With PBE0-D3(BJ)//ωB97X-D3(BJ), we obtain for the gas-phase dissociative electron attachment e⁻ + MnMe(CO)2 → MnMe(CO)⁻ + CO (remark: not checked against measurements) a minimum energy thermochemically required for the reaction at 0 K of 0.09 eV.

With HSE06 on r2SCAN geometries, we obtain for heavily zinc-doped InAs (F-43m, 1.1×10²¹ dopant atoms/cm³ on 6.25% of the indium sites) (periodic impurity array (q = 0), undoped r2SCAN+rVV10 latt. params., w/o SOC) (remark: not checked against measurements) an energy of the VBM above the Fermi level for the undoped host at the same hole concentration, assuming rigid bands of 0.295 eV and a DOS(EF) of the pristine host under equivalent rigid-band hole doping of 6e+21 per eV per cm³.

With r2SCAN-D4//ωB97X-D3(BJ), we obtain for the gas-phase dissociative electron attachment e⁻ + BMe2(StBu) → BMe2 + StBu⁻ (remark: not checked against measurements) a minimum energy thermochemically required for the reaction at 0 K of 2.34 eV.

Calculations on Co/Si-terminated CoSi(100) with O in a subsurface interstitial position (O areal density 1.3 nm⁻², energetically preferred site between 2.15 and 4.3 Å deep) with rev-vdW-DF2 yield a Δr_max (host atoms) of 0.43 Å and a host strain energy E_strain of 1.78 eV.

With r2SCAN+rVV10, we obtain for the reaction C2H3O2* → CH3* + CO2 at a full inhibitor layer of acetic acid (bound by AcOH → C2H3O2* + ½ H2; 7.4 per nm²) on clean tungsten (110) surface (A = 1.48 nm² per cell) (remark: this method missed its lab check on layers' densities and losses; a higher saddle may lie on the way) a barrier height of 3.26 eV.

Calculations on the aqueous cleavage of the Si-O bond of Si-OH at a corner of the cage Si4O6, whose other corners bear H (a cluster model of SiO2) by HF (3 further explicit waters, etchant at 1 mol/L, associative path) with ωB97M-V/C-PCM//B3LYP-D4 (remark: this method missed its lab check) yield an Int3 adduct free energy vs. free reactants (25 °C) of 23.3 kJ mol⁻¹ and a G_TS4 − ΣG(isolated reactants) at 25 °C (cleavage of the Si–O bond and transfer of H) of 36.1 kJ mol⁻¹.

With r2SCAN+rVV10, we obtain for tetragonal P42/nmc ZrO2 co-doped with Al on 6.25% of cation sites and F on 3.12% of anion sites (zero pressure, one Zr30Al2O62F2 SQS) (remark: not checked against measurements) a pseudocubic lattice parameter, shortest axis of 5.067 Å, an intermediate pseudocubic lattice parameter of 5.071 Å and a longest pseudocubic axis of 5.209 Å.

With HSE06 on r2SCAN geometries, we obtain for an In atom (bonded to 5 O; 3.88 Å from the defect) at an O vacancy holding two H (charge 0; as two H on metals; the missing O was bonded to 2 Ga and 1 Zn; nearest metals Ga at 1.9 Å, Zn at 2.1 Å, Ga at 2.2 Å, In at 3.4 Å and Ga at 3.7 Å) in low-density non-crystalline InGaZnO4 (mass density 5.24 g/cm³) (remark: such values missed their lab check, which had only other elements; a learned potential made the glass) a ¹¹⁵In quadrupolar coupling constant C_Q of 301 MHz.